{"formula": "baddeleyite-type TaNO", "case": "(0 0 1) surface, d_slab = 7.7 Å", "xc": "DFT (PBEsol)", "surface energy [J/m²]": 1.87}